Simulation summary

HISS + transition-state theory with r2SCAN prefactors gives H interstitial in amorphous Sn-Zn-O (Sn:Zn = 1:2) (S1 (154-atom structural model)) (remark: a learned potential made the glass; the activation energy is too high, to judge by measurements on In-Ga-Zn oxides) an activation energy for defect diffusion (charge +1, 100–400 °C) of 1.34 eV and a log10 of the Arrhenius prefactor of the diffusivity in cm²/s for charge +1 between 100 and 400 °C of -2.0.